Simulation summary

SrIr2Ge2 in I4/mmm, (100) surface, 4.2 Å film | rVV10 | WF: 4.29 eV
AlSiP3 in Pnma, orthorhombic, (001) facet, 12.1 Å film | DFT-PBEsol | E_vac − E_CBM: 4.69 eV